Compound	Symmetry	Functional	Result
orthorhombic MgRuAl4	Pmma	DFT-r2SCAN	Ru quadrupolar coupling magnitude 47.1 MHz; highest-frequency Ru NQR line 14.1 MHz
trigonal Tl3MgNi2F9	P-3m1	r²SCAN+U	Ni quadrupolar coupling magnitude 0.027 MHz; highest-frequency Ni NQR line 0.014 MHz
orthorhombic BaCoGe2	Cmcm	DFT-r2SCAN	Co quadrupolar coupling magnitude 15.0 MHz; highest-frequency Co NQR line 3.11 MHz
SrCa2SiO	P4/mmm	DFT-r2SCAN	O quadrupolar coupling magnitude 1.08 MHz; highest-frequency O NQR line 0.325 MHz
Ca2Mg2Pd15	R-3m	DFT-r2SCAN	Mg quadrupolar coupling magnitude 7.54 MHz; highest-frequency Mg NQR line 2.26 MHz
SrCoNi2	R-3m	DFT-r2SCAN	Co quadrupolar coupling magnitude 45.0 MHz; highest-frequency Co NQR line 9.64 MHz; nickel electric field gradient (Vzz) 2.17 ×10²¹ V/m²; Ni quadrupolar asymmetry parameter ηQ 0.00; Ni quadrupolar coupling magnitude 8.49 MHz; highest-frequency Ni NQR line 4.24 MHz
tetragonal Ca2Ir4Ge3As	P-4m2	DFT-r2SCAN	As quadrupolar coupling magnitude 47.8 MHz; highest-frequency As NQR line 23.9 MHz
orthorhombic BaPdGa4	Pmma	DFT-r2SCAN	Pd quadrupolar coupling magnitude 31.0 MHz; highest-frequency Pd NQR line 9.18 MHz
C8H6Cl2Cu2N4	P21/c	r²SCAN+rVV10	Cl quadrupolar coupling magnitude 11.8 MHz; highest-frequency Cl NQR line 6.14 MHz
MgCoRh2N	P4/mmm	DFT-r2SCAN	N quadrupolar coupling magnitude 0.924 MHz; highest-frequency N NQR line 0.758 MHz
C7H6ClN5Zn	P21/c	r²SCAN+rVV10	Cl quadrupolar coupling magnitude 24.6 MHz; highest-frequency Cl NQR line 12.4 MHz
tetragonal Sc4Pd4Pt5	I4/m	DFT-r2SCAN	Pd quadrupolar coupling magnitude 97.5 MHz; highest-frequency Pd NQR line 27.3 MHz
monoclinic Rb2KCoF6	C2/m	r²SCAN+U	K quadrupolar coupling magnitude 0.869 MHz; highest-frequency K NQR line 0.469 MHz; cobalt electric field gradient (Vzz) 23.8 ×10²¹ V/m²; Co quadrupolar asymmetry parameter ηQ 0.08; Co quadrupolar coupling magnitude 242 MHz; highest-frequency Co NQR line 51.8 MHz
Mg2ZnIn	P4/mmm	DFT-r2SCAN	Zn quadrupolar coupling magnitude 0.355 MHz; highest-frequency Zn NQR line 0.106 MHz; indium electric field gradient (Vzz) -0.77 ×10²¹ V/m²; In quadrupolar asymmetry parameter ηQ 0.00; In quadrupolar coupling magnitude 14.5 MHz; highest-frequency In NQR line 2.41 MHz
orthorhombic Mg2Ag5Al	Pbam	DFT-r2SCAN	Al quadrupolar coupling magnitude 2.80 MHz; highest-frequency Al NQR line 0.753 MHz
tetragonal Cu2HgO4	I41/amd	DFT-r2SCAN	O quadrupolar coupling magnitude 4.80 MHz; highest-frequency O NQR line 1.43 MHz
tetragonal Sr2MgAu4In3	P-4m2	DFT-r2SCAN	Mg quadrupolar coupling magnitude 3.79 MHz; highest-frequency Mg NQR line 1.14 MHz
C4H8Cl2GeO2	C2/c	r²SCAN+rVV10	O quadrupolar coupling magnitude 11.0 MHz; highest-frequency O NQR line 3.01 MHz; chlorine electric field gradient (Vzz) 14.4 ×10²¹ V/m²; Cl quadrupolar asymmetry parameter ηQ 0.05; Cl quadrupolar coupling magnitude 28.4 MHz; highest-frequency Cl NQR line 14.2 MHz
orthorhombic BaAu3Ga2	Cmcm	DFT-r2SCAN	Ga quadrupolar coupling magnitude 20.1 MHz; highest-frequency Ga NQR line 10.1 MHz
BaNiPtGe2	I-4m2	DFT-r2SCAN	Ge quadrupolar coupling magnitude 31.2 MHz; highest-frequency Ge NQR line 5.19 MHz
trigonal K3Ti2TaO8	P-3m1	DFT-r2SCAN	Ta quadrupolar coupling magnitude 195 MHz; highest-frequency Ta NQR line 41.8 MHz
LiMnPO4	Cmcm	r²SCAN+U	Mn quadrupolar coupling magnitude 24.1 MHz; highest-frequency Mn NQR line 6.57 MHz; phosphorus electric field gradient (Vzz) -1.49 ×10²¹ V/m²; P quadrupolar asymmetry parameter ηQ 0.83
La6MgGa	I4/mmm	DFT-r2SCAN	Ga quadrupolar coupling magnitude 6.77 MHz; highest-frequency Ga NQR line 3.38 MHz
CaGa2Se2S2	Cccm	DFT-r2SCAN	Ga quadrupolar coupling magnitude 11.8 MHz; highest-frequency Ga NQR line 6.76 MHz; selenium electric field gradient (Vzz) -20.0 ×10²¹ V/m²; Se quadrupolar asymmetry parameter ηQ 0.61; sulfur electric field gradient (Vzz) -8.66 ×10²¹ V/m²; S quadrupolar asymmetry parameter ηQ 0.53
tetragonal Ba2TaSe2S2	I4/mmm	r²SCAN+rVV10	Ta quadrupolar coupling magnitude 862 MHz; highest-frequency Ta NQR line 185 MHz; selenium electric field gradient (Vzz) 7.95 ×10²¹ V/m²; Se quadrupolar asymmetry parameter ηQ 0.00; sulfur electric field gradient (Vzz) -1.74 ×10²¹ V/m²; S quadrupolar asymmetry parameter ηQ 0.96
monoclinic Na2RuCl6	P21/c	DFT-r2SCAN	Ru quadrupolar coupling magnitude 226 MHz; highest-frequency Ru NQR line 67.4 MHz
TlPbMnCl5	C2/c	r²SCAN+U+rVV10	Mn quadrupolar coupling magnitude 13.9 MHz; highest-frequency Mn NQR line 3.68 MHz
orthorhombic CsGdMgS3	Cmcm	r²SCAN+rVV10	Gd quadrupolar coupling magnitude 295 MHz; highest-frequency Gd NQR line 155 MHz; magnesium electric field gradient (Vzz) -1.56 ×10²¹ V/m²; Mg quadrupolar asymmetry parameter ηQ 0.37; Mg quadrupolar coupling magnitude 7.50 MHz; highest-frequency Mg NQR line 2.19 MHz
ZnCo3O7	R-3	r²SCAN+U	Co quadrupolar coupling magnitude 167 MHz; highest-frequency Co NQR line 35.6 MHz
monoclinic Sr2Ni2Zn	C2/c	DFT-r2SCAN	Ni quadrupolar coupling magnitude 8.85 MHz; highest-frequency Ni NQR line 4.68 MHz; zinc electric field gradient (Vzz) -6.39 ×10²¹ V/m²; Zn quadrupolar asymmetry parameter ηQ 0.14; Zn quadrupolar coupling magnitude 18.9 MHz; highest-frequency Zn NQR line 5.64 MHz
CaPtGeSi	Cmcm	DFT-r2SCAN	Ge quadrupolar coupling magnitude 25.9 MHz; highest-frequency Ge NQR line 4.29 MHz; silicon electric field gradient (Vzz) -2.59 ×10²¹ V/m²; Si quadrupolar asymmetry parameter ηQ 0.30
Sc2Nb2C3	C2/m	DFT-r2SCAN	Nb quadrupolar coupling magnitude 65.3 MHz; highest-frequency Nb NQR line 10.9 MHz